Calculated properties

gaseous RuI2(CO)2, name: dicarbonyldiiodoruthenium by ωB97M-V//ωB97X-D3(BJ) -> cation relaxation energy (E_relaxed − E_neutral geometry) -0.10 eV, anion relaxation energy (E_relaxed − E_neutral geometry) -0.93 eV
gaseous CoMe(CO)3, name: tricarbonyl(methyl)cobalt by ωB97M-V//ωB97X-D3(BJ) (remark: a ground state's spin is unsure) -> cation relaxation energy (E_relaxed − E_neutral geometry) -0.43 eV, anion relaxation energy (E_relaxed − E_neutral geometry) -0.60 eV
gaseous Sn(NH2), name: amidotin by ωB97M-V//ωB97X-D3(BJ) -> cation relaxation energy (E_relaxed − E_neutral geometry) -0.03 eV, anion relaxation energy (E_relaxed − E_neutral geometry) -0.18 eV
gaseous Mo(iPrCp)H2, name: dihydrido(isopropylcyclopentadienyl)molybdenum by ωB97M-V//ωB97X-D3(BJ) -> E(cation, rearranged minimum) − E(cation, neutral geometry) -1.32 eV